SiMe2(NMe2)2 adsorbed on amorphous HfO2 with 6.7 OH per nm², adsorbed as the whole molecule, 0.84 per square nanometre by r2SCAN+rVV10 (remark: one small patch, and a learned potential made the glass) => shortest bond from adsorbate N to surface Hf 2.66 Å, largest change in Si-N bond length on adsorption 0.090 Å, largest change in C-N bond length on adsorption 0.031 Å, largest change in Si-C bond length on adsorption -0.018 Å